Crystal & System & Theory & Remark & TS energy vs. gas-phase reactant [eV] & Change in transition-state energy from the clean surface, with both energies relative to the gas [eV] \\
\hline
bond scission in RhCl(CO)$_{2}$* to give RhCl(CO)* and CO* on Rh(211) with a pre-existing NH adlayer of density 7.5 nm⁻² & 1.07 nm² cell & rev-vdW-DF2 & this method missed its lab check on clean surfaces' barriers; the layer rearranges into a higher form than its reference, and a lower one may exist & -2.95 & 1.39 \\